Calculated properties

We ran RPBE on r²SCAN geometries on interstitial Pd in Ni2Si (Pnma) (remark: not checked against measurements; it pushes an atom of Ni off its site) and found that its Pd defect formation energy (reference: elemental bulk Pd) is 2.68 eV.
We ran PBEsol on r²SCAN+rVV10 geometries on a short-circuited Ru(0001)/ZrO2(111)/Ru(0001) capacitor with a polar Pca2_1 film (6 cation planes thick, hcp Ru strained to fit the film, abrupt single-domain model, polarization counted from cubic fluorite, with 1/2 O removed and 1/2 N added for each outermost cation at its top interface, polarized away from the top interface) (remark: not checked against measurements) and found that its top-interface n-type SBH change from its stoichiometric value is -0.07 eV.
We ran DFT-r2SCAN on interstitial Co diffusion in cubic boron arsenide (path: the lowest for long-range travel, charge 0) (remark: not checked against measurements) and found that its activation energy for migration under hydrostatic strain, volume change -1.5% is 1.479 eV, its activation energy for migration under hydrostatic strain, volume change +1.5% is 1.369 eV, its migration energy at -2% biaxial strain in the (001) plane for the most favorable orientation is 1.533 eV, its migration energy at +2% biaxial strain in the (001) plane for the most favorable orientation is 1.302 eV, its migration energy at -1% strain under uniaxial stress along [110], most favorable orientation is 1.417 eV and its migration energy at +1% strain under uniaxial stress along [110], most favorable orientation is 1.371 eV.
When gas-phase EI dissociative ionization Nb(CMe3)Cl4 + e⁻ → NbCl4 + Me3C⁺ + 2 e⁻ is calculated with B2GP-PLYP-D3(BJ)//ωB97X-D3(BJ) (remark: not checked against measurements), the minimum energy thermochemically required for the reaction at 0 K is 8.11 eV.
When the band of the Si-C stretch of CH3 bonded to Si (one mode per cell) at the reacting site after the step SiHMe3 → SiMe3* + H* on bare (0001)-oriented Ru (in-plane cell area of 1.0 nm²) is calculated with rev-vdW-DF2 (remark: such values missed their lab check in r2SCAN+rVV10; the product may have lower forms), the band position (harmonic approximation) is 649 cm^-1.
When Ba-doped tetragonal (P42/nmc) HfO2 with Ba on 6.25% of cation sites and compensating vacancies on 3.12% of O sites (in-plane cell vectors of the polar phase's (111) plane scaled by 0% biaxial strain, own orientation of lowest energy, one special quasi-random Hf30Ba2O62 cell) is calculated with DFT (LDA) (remark: not checked against measurements; the tetragonal cell is distorted, and is tetragonal only on average), the ε_∞ (mean) is 5.09.
We ran DFT-PBEsol on randomly distributed Mg_Al substitutional defects in nickel monoaluminide (NiAl) (Pm-3m, No. 221) (Al-site fraction 50%, overall site fraction 25.0/100) and found that its typical Al–Al nearest-neighbor distance is 2.91 angstrom, its typical d_NN(Al→Mg) is 2.91 angstrom, its typical d_NN(Al→Ni) is 2.45 angstrom, its typical Mg–Mg nearest-neighbor distance is 2.89 angstrom, its typical d_NN(Mg→Ni) is 2.54 angstrom and its typical Ni–Ni nearest-neighbor distance is 2.77 angstrom.
We ran PBE0-D3(BJ)/SMD//B3LYP-D4 on the aqueous cleavage of the Si-Cl bond of Si(SiH3)3-Cl (a cluster model of silicon after a halogen's etch) by HF2⁻ (6 further explicit waters, etchant at 1 mol/L, associative path) (remark: this method missed its lab check; the change with temperature is unreliable; rough, as its top isn't a saddle) and found that its log10 of the per-bond transition state theory rate in s⁻¹ at 80 °C in 1 M etchant is 4.8.
When the gas-phase reaction Hf(CH3O)(MeCp)2(CH3) + HOSiH2OSiH2OH → Hf(OSiH2OSiH2OH)(CH3O)(MeCp)2 + CH4 (path: direct proton transfer from the second OH; second reactant: a molecular model of a pair of neighbouring silanols; surface modeled: silica) is calculated with ωB97M-V//ωB97X-D3(BJ), the ratio of the Eckart tunneling-corrected to the uncorrected rate constant for the highest TS at 100 °C is 1.1, the ratio of the Eckart tunneling-corrected to the uncorrected rate constant for the highest TS at 200 °C is 1.1, the ratio of the Eckart tunneling-corrected to the uncorrected rate constant for the highest TS at 300 °C is 1 and the ratio of the Eckart tunneling-corrected to the uncorrected rate constant for the highest TS at 400 °C is 1.
When MoSi2 deposited by thermal ALD (MoF6 pulse, then SiH3N(CH3)2 pulse) on Mo/Si-terminated tetragonal MoSi2(110) (doses: 10 Pa for 2 s then 100 Pa for 10 s, with 5 s purges) is calculated with a mean-field microkinetic model on optB88-vdW//rev-vdW-DF2 (worse than guessing on published processes) (remark: this model missed its lab check; some by-products' volatility is assumed; saturation is unsure, as dense layers rebuild the surface; no growth of MoSi2, with solid C favoured; that may be false, as this functional puts deposition too far uphill; the amount may depend on the film's assumed reach), the net growth per cycle (GPC) of Mo at 100 °C is 0.00 atoms/nm², the net growth per cycle (GPC) of Si at 100 °C is 0.00 atoms/nm², the net growth per cycle (GPC) of Mo at 200 °C is 0.073 atoms/nm² and the net growth per cycle (GPC) of Si at 200 °C is 0.15 atoms/nm².
We ran r²SCAN on HSE06 geometries on a nearest-neighbor C_N–O_N pair in cubic boron nitride (charge +1, spin 1/2, about C1 symmetry, nucleus: N with 4 B at 1.54 to 1.59 Å, 2.6 Å from the atom with the most spin) (remark: in a test radical the isotropic part was over 25% off the all-electron value) and found that its a_iso(¹⁴N) is 6.31 MHz and its dipolar hyperfine coupling T of ¹⁴N (A∥ = A_iso + 2T) is 3.44 MHz.
When single Cd atom on free-standing monolayer 1H-WS2 with one S of the top layer substituted by O (relaxed adsorption configuration, approached from below) is calculated with r²SCAN+rVV10 (remark: this method missed its lab check), the height relative to the layer mid-plane (negative below) is -4.54 angstrom.
When an O atom (bonded to 3 In and 1 Zn at 1.88 to 2.19 Å) in amorphous 3:1:1 indium-gallium-zinc oxide (no defects, quench #8) is calculated with r²SCAN with semicore states (remark: such values missed their lab check; a learned potential made the glass; the sign means little, as η is near 1), the ¹⁷O NMR quadrupolar coupling parameter C_Q is -1.44 MHz.
We ran ωB97M-V/SMD//B3LYP-D4 on the aqueous cleavage of the Si-O bond of Si(OH)3-OSi(OH)3 (a cluster model of SiO2) by acid hydrolysis with H3O⁺ (6 further explicit waters, etchant at 1 mol/L, associative path) (remark: this method missed its lab check; the change with temperature is unreliable; a lower path may exist; probably too high, as the hydronium must stay beside the bond) and found that its Gibbs energy of activation at 80 °C taken as the largest increase from the reactants or any preceding minimum is 87.6 kJ/mol, its log10 of the per-bond transition state theory rate in s⁻¹ at 80 °C in 1 M etchant is -0.1, its Gibbs energy of activation at 160 °C taken as the largest increase from the reactants or any preceding minimum is 104.8 kJ/mol and its log10 of the per-bond transition state theory rate in s⁻¹ at 160 °C in 1 M etchant is 0.3.
We ran r²SCAN with HSE06 band edges on Rh_Ge in rutile germanium oxide (remark: less sure for a partly filled d or f shell; the host's gap may be too narrow) and found that its transition level ε(0/+1) measured from the VBM is 1.16 eV, its transition level ε(0/+1) measured down from the CBM is 2.59 eV, its transition level ε(-1/0) measured from the VBM is 2.35 eV and its transition level ε(-1/0) measured down from the CBM is 1.41 eV.
When Hg_Ga in wurtzite gallium(III) nitride (charge 0, spin 1/2, about Cs symmetry, nucleus: Ga with 4 N at 1.94 to 1.95 Å, 1.95 Å from the atom with the most spin) is calculated with r²SCAN on HSE06 geometries, the ⁶⁹Ga quadrupole coupling constant is 11.1 MHz and the spin density integrated over the atom's Voronoi cell is -0.003 electrons.
When Nb(CH3)3Cl2* dissociation to Nb(CH2)(CH3)2Cl2* + H* on the (10-12) face of Si-terminated NbSi2 carrying 3.3 N(CH3)2 per nm² (in-plane cell area 1.53 nm²) is calculated with harmonic transition-state theory on r²SCAN+rVV10//rev-vdW-DF2 (remark: the same calculation in rev-vdW-DF2 missed its lab check on clean surfaces' barriers; the layer rearranges into a higher form than its reference, and a lower one may exist; the search may have missed a lower arrangement of the layer; may be too fast, as any rise to the separated fragments isn't counted), the decadic logarithm of the forward rate coefficient in s⁻¹ at 200 °C is 8.9, the decadic logarithm of the forward rate coefficient in s⁻¹ at 300 °C is 9.7, the decadic logarithm of the forward rate coefficient in s⁻¹ at 400 °C is 10.2 and the log10(reaction probability per collision from the gas) at 300 °C, site blocking by the layer ignored is -4.5.
We ran r²SCAN+rVV10 on Ca and Si co-doped wurtzite AlN (16.7% and 16.7% of cation sites, respectively) ((0001) thin film, in-plane biaxial strain +1%, one Al32Ca8Si8N48 quasirandom supercell, homogeneous ferroelectric switching along the path through the planar h-BN-like configuration) (remark: this method missed its lab check; real films switch at far lower fields) and found that its forward intrinsic coercive field (maximum-slope estimate from the switching path) is 37.4 MV/cm and its intrinsic switching field from the maximum slope of the energy path, backward is 38.7 MV/cm.
When a nearest-neighbor Se_P–V_In pair in zinc-blende indium(III) phosphide (charge -1, spin 1/2, about Cs symmetry, nucleus: In with 4 P at 2.53 to 2.60 Å, 6.39 Å from the atom with the most spin, mean of 2 alike) is calculated with r²SCAN on HSE06 geometries, the spin density integrated over the atom's Voronoi cell is 0.007 electrons.
When a nearest-neighbor Zn_Ga–V_As pair in CuAu-type GaInAs2 (In and Ga in alternate (001) planes (the real alloy is mostly random), charge +2, atom: In with 3 As at 2.57 to 2.58 Å, 3.1 Å from the defect) is calculated with DFT-r2SCAN, the ground-state q_Bader(In) is 0.66 e and the Bader charge difference Δq of In (defective minus pristine crystal) is -0.05 e.
We ran r²SCAN on r²SCAN+rVV10 geometries on a surface Si atom (bonded to H, Si and Ge, and to S of the adsorbate; 0.1 Å above the adsorbate-free surface's top heavy atom) beside adsorbed atomic S on Si0.5Ge0.5(100)-(2×1), with one H on each dimer atom (coverage 0.82 per nm²) (remark: one random arrangement of the alloy; a bond of the surface opens) and found that its Bader atomic charge q(Si) in the electronic ground state is 1.40 e and its Si Bader charge (core-hole state, incl. hole charge) is 0.21 e.
We ran RPBE//r²SCAN+rVV10 on the reaction O-H* + (O)2Zr(C5H5)(NMe2)* → (O)3Zr(C5H5)* + HNMe2 (later ligand exchange; following O-H* + ZrCp(NMe2)3 → O-Zr(C5H5)(NMe2)2* + HNMe2 and then O-H* + O-Zr(C5H5)(NMe2)2* → (O)2Zr(C5H5)(NMe2)* + HNMe2; the grafted Zr is bonded to three O of the surface) on α-Al2O3(0001) hydroxylated to 15.3 bridging OH/nm² (in-plane supercell area of 1.37 nm²) (remark: r2SCAN+rVV10 missed its lab check on barriers; a higher saddle may lie on the way; the proton has already passed before the step; the saddle may be that of another motion; the starting fragment isn't quite the equation's) and found that its activation energy is 0.34 eV, its reverse activation energy relative to the adsorbed products is 0.21 eV and its overall kinetic barrier (largest E_later − E_earlier over all pairs of states, counting desorption) is 0.34 eV.
We ran r²SCAN on r²SCAN+rVV10 geometries on an O atom (in C9H21O3Ti; bonded to C and Ti; one of 2 alike) of the adsorbed product of the step O-H* + Ti(OiPr)4 → O-Ti(OiPr)3* + iPrOH on hydroxylated wurtzite ZnO(0001), with 5.6 bridging OH per nm² (coverage 0.92 per nm²) (remark: the slab has an unscreened polarization field; the product may have lower forms) and found that its Bader atomic charge q(O) in the electronic ground state is -1.18 e, its O Bader charge (core-hole state, incl. hole charge) is -0.71 e, its extra electrons in the adsorbate's Bader volumes with the core hole relative to the ground state (overestimate of charge transfer) is 0.22 and its range (max − min) of O 1s shifts over like atoms in the initial-state approximation is 0.06 eV.
We ran DFT-r2SCAN on a nearest-neighbor As_Si–N_i pair in 4H-silicon carbide (4H polytype, charge +1, C1 symmetry, local vibrational mode: the highest of 4, mainly a stretch of C-N) and found that its ν_harm(¹⁵N) − ν_harm(¹⁴N) for isotopic substitution of the defect N is -21.3 cm^-1 and its harmonic wavenumber shift on replacing ¹²C with ¹³C at a neighboring site 1.35 Å from the defect N atom is -28.6 cm^-1.